First-principles data

* defect complex of an oxygen vacancy and an added nitrogen atom near the a-Al$_2$O$_3$/a-In$_3$GaZn$_2$O$_8$ heterointerface, 2.6 Å into the amorphous In3GaZn2O8 from interface 1: r²SCAN (remark: one site in one model; the defect moves or rebonds away from this site; a lower structure may be missing; includes a wider rearrangement of the stack; not checked against measurements) energy released on binding a free N atom, with the defect in charge state +2 both before and after 2.55 eV, binding energy with respect to atomic N (positive = exothermic binding) at E$_F$ = E$_V$ of amorphous In$_3$GaZn$_2$O$_8$ 2.96 eV, energy released on binding a free N atom, with the Fermi level at mid-gap of amorphous In$_3$GaZn$_2$O$_8$ 2.56 eV, binding energy E$_b$ referenced to an isolated N atom, positive for a bound state, for the Fermi level at the conduction band minimum of amorphous In$_3$GaZn$_2$O$_8$ 4.14 eV
* clean rutile SnO$_2$(110), surface O atom (bonded to 3 Sn, and to Mo of the adsorbate; 1.5 Å below the adsorbate-free surface's top heavy atom) beside the adsorbed product of the step MoO2Cl2 → MoO2Cl* + Cl*, coverage 0.78 per nm²: r2SCAN+rVV10 (remark: the product may have lower forms) shortest O–Sn bond length 2.10 Å, d$_{max}$(O–Sn) 2.12 Å, substrate–adsorbate bond distance d(O–Mo) 2.45 Å
* glassy InGaZnO$_4$, O atom (neighbours Ga at 1.81 Å (which has 4 O), Ga at 1.94 Å (5 O), In at 2.07 Å (5 O)), defect-free, quenched sample 6, 1 eV broadening, energy scale calibrated to ZnO's measured peak: LAK with a full core hole on r2SCAN geometries (remark: such values missed their lab check; a learned potential made the glass) onset energy of the oxygen K-edge NEXAFS spectrum at the 0.25 Mb level 532.02 eV, E$_{centroid}$ (O K-edge XAS, 528–548 eV) 539.03 eV, location of the 1st of 4 maxima in the O K-edge absorption cross-section 534.3 eV, energy of the 2nd of 4 peaks in the O K-edge XANES 536.8 eV, position of the 3rd of 4 oxygen K-edge X-ray absorption peaks 540.4 eV, photon energy of the 4th of 4 absorption maxima at the oxygen K edge 543.4 eV
* diffusion of the interstitial H along the Σ5 (210)[001] symmetric tilt grain boundary in CsCl-type NiAl: RPBE (remark: not checked against measurements) defect segregation energy with respect to bulk NiAl (negative = bound) -0.62 eV
* amorphous Si$_3$N$_4$, surface groups: 4.3 NH$_2$/nm² + 4.3 NH/nm², reaction N-H* + Hf(OiPr)4 → N-Hf(OiPr)3* + iPrOH (Hf(OiPr)4 = tetraisopropoxohafnium) at a full inhibitor layer of acetic acid (bound by AcOH + NH2* → C2H3O2* + NH3; 4.3 per nm²), less one molecule per cell,, 1.16 nm² cell, gas at 10 Pa: transition-state theory on optB88-vdW//r2SCAN+rVV10 (remark: not checked against measurements; crowded by its periodic images; its edge-sharing tetrahedra may be unusually reactive; one patch of a glass that a learned potential made; the slab has a lower form; with estimated vibrations) activation energy of the reaction from the adsorbed state, from the local Arrhenius slope at 250 °C 1.12 eV, log k (base 10, k in s⁻¹) for the surface reaction from the adsorbed state at 250 °C 2.3
* gaseous IrCp(CO)(PH3), name: carbonyl(cyclopentadienyl)(phosphine)iridium: binary-encounter-Bethe (BEB) theory on Hartree-Fock orbitals with an ωB97M-V threshold (remark: not checked against measurements; Hartree-Fock's electronic state may differ from DFT's) peak electron-impact TICS 23.7 Å², E(σ$_{max}$) for electron-impact ionization 74 eV
* Ru(0001), with a full layer of H in fcc hollows, surface Ru atom (bonded to 2 H and 9 Ru; level with the adsorbate-free surface's top heavy atom) beside reacted Sn(NMe2)4 (split into C6H18N3Sn (on Ru) and C2H7N (with H from the slab, with no bond to the surface)), coverage 0.99 per nm²: RPBE ΔSCF on r2SCAN+rVV10 geometries (remark: its lab check passed, but had no case like this; other products may be lower) Ru 3d5/2 XPS peak position on a Fermi-referenced binding-energy scale calibrated with one measured line 279.71 eV, E$_B$(Ru 3d5/2) − E$_B$(substrate Ru 3d5/2) -0.28 eV
* free pair of neutral beryllium and nickel atoms, lowest electronic state found, relative to the separate atoms: scalar-relativistic MP2 (remark: not checked against measurements) interatomic potential at 0.8 Å 41.80 eV, interatomic potential at 0.9 Å 23.31 eV
* clean Ir(111) surface, C atom (in C10H8Ru; bonded to 2 C and Ru, and to Ir of the surface; one of 2 alike) of reacted RuCp2 (split into C10H8Ru (on Ir) and 2 × H (on Ir)), coverage 0.98 per nm²: r2SCAN ΔSCF on r2SCAN+rVV10 geometries (remark: its lab check passed, but had no case like this; other products may be lower) C 1s XPS peak position on a Fermi-referenced binding-energy scale calibrated with one measured line 284.28 eV
* CH$_2$CH* dissociation to CH$_2$C* and H* on C54-phase TiSi$_2$(131) with mixed Si/Ti termination (indexed with a < b < c): harmonic transition-state theory on RPBE//rev-vdW-DF2 base-10 logarithm of the forward reaction rate constant in s⁻¹ at 200 °C 6.0, base-10 logarithm of the forward reaction rate constant in s⁻¹ at 300 °C 7.3, base-10 logarithm of the forward reaction rate constant in s⁻¹ at 400 °C 8.2, log10 of the reverse reaction rate per site in s⁻¹ at unit coverages and 300 °C 8.9
* splitting of the Si–F bond in Si(SiH$_3$)$_3$–F (a cluster mimicking Si after halogen-based etching) by molecular water under aqueous conditions, 6 further explicit waters, in pure water, associative path: PBE0-D3(BJ)/SMD//B3LYP-D4 (remark: this method missed its lab check; no saddle was found, so a constrained structure stands in for it) Gibbs energy of activation Δ‡G for TS1 measured from the isolated reactants (formation of the Si-O bond, 25 °C) 32.7 kJ mol⁻¹
* interstitial Cu solute atom in hydrogenated amorphous silicon carbonitride SiCN:H (21% H), charge 0, mean over cells: PBEsol on r2SCAN geometries (remark: not checked against measurements; the glass is a bond-switching model; charge or spin leaves the guest in some cells; the guest binds to a flaw of the glass in some cells; may be too low, as a lower state was found) E$_m$ (10 Å, from lowest-energy site) 1.79 eV
* YF$_3$(010) surface, reaction YH3* → Y vacancy + YH3(g) at a top Y atom (originally bonded to 8 F), 1.66 nm² cell: ωB97M-V//r2SCAN+rVV10 (remark: not checked against measurements) E$_{des}$(etch product) 6.64 eV
* Al(Me-amd) adsorbed on Al-terminated θ-CuAl2(001) precovered with 8.2 N per nm², 1.46 nm² cell, Me-amd: N,N'-dimethylacetamidinate: rev-vdW-DF2 (remark: the surface itself rearranges; the search may have missed a lower arrangement of the layer; may include a further rebuilding of the surface) minimum Al(ads)-Al(surf) bond distance 2.63 Å, maximum Al–N bond distance in the adsorbate 1.91 Å, maximum C–N bond distance in the adsorbate 1.45 Å, Al–C bond length in the adsorbate 2.31 Å, C–C bond length in the adsorbate 1.49 Å
* amorphous HfO$_2$ with 6.7 OH/nm², (cyclopentadienyl)tris(dimethylamido)hafnium adsorbed on a full inhibitor layer of trimethoxy(propyl)silane (bound by Si(nPr)(OMe)3 + H* → SiC5H13O2* + CH4O; 2.5 per nm²), 1.19 nm² cell: optB88-vdW//r2SCAN+rVV10 (remark: not checked against measurements; one patch of a glass that a learned potential made) molecular ΔE$_{ads}$ (negative for binding) -0.93 eV
* Ge1 Si3 (P-4m2, tetragonal), substitutional Na on the Si site (Na$_{Si}$), an ordered alloy, on the 2g site with 2 Si + 2 Ge neighbours at a mean 2.38 Å: HSE06 (remark: this method missed its lab check) most positive stable charge state 1 e